r2SCAN run on WC (P-6m2, hexagonal), WC structure, uniaxial tensile stress along [0001] superimposed on a constant 4 GPa hydrostatic pressure, stress and strain measured from the pressurized state (remark: past the first instability in r2SCAN) finished: interatomic distance of the most elongated W-C neighbor pair at 30% strain in tension = 2.437 Å, interatomic distance of the most elongated W-C neighbor pair at 32.5% strain in tension = 2.460 Å, interatomic distance of the most elongated W-C neighbor pair at 35% strain in tension = 2.481 Å